First-principles data

Calculations on the (110) surface of β-Y2Si2O7 (C2/m) (5.4 Å film) with DFT (PBE) yield a surface formation energy of 1.0 J m⁻².
With DFT-LDA, we obtain for a (112̄0)-oriented surface of h-magnesium oxide (P6₃/mmc) (3.5-Å-thick slab) (remark: doubtful: it includes the strain energy of another functional's geometry) a surface formation energy of 1.5 J m⁻². As measured, MgO (phase not stated) has a surface energy of 1.2 J/m² (single crystal, effective cleavage initiation energy, approximate mean, precracked and tested at 77 K, double-cantilever beam cleavage).
With SevenNet-l3i5+D3(BJ) (machine-learned potential), we obtain for a (100)-oriented surface of In₂Sc₂YN₅ (C2/m) (9.4-Å-thick slab) a surface formation energy of 2.1 J m⁻².
With DFT (PBE), we obtain for a (110)-oriented surface of Li₃PS₂Se₂ (Fmm2) (11.6-Å-thick slab) a surface formation energy of 0.3 J m⁻².
With DFT-LDA, we obtain for a (101̄0)-oriented surface of Sc₂YN₃ (P3̄m1) (8.5-Å-thick slab) (remark: doubtful: it includes the strain energy of another functional's geometry) a surface formation energy of 3.3 J m⁻².
With DFT (PBE), we obtain for the (010) surface of CoNiB (Ima2) (5.0 Å film) a surface formation energy of 2.7 J m⁻².
With DFT (PBE), we obtain for the (11-20) surface of CdAs2O6 (P-31m) (7.3 Å film) (remark: doubtful: it includes the strain energy of another functional's geometry) a surface formation energy of 1.0 J m⁻².
Calculations on a (110)-oriented surface of WAs₂ (tungsten diarsenide) (C2/m) (9.3-Å-thick slab) with PET-MAD-S 1.6 (machine-learned potential) yield a surface formation energy of 1.2 J m⁻².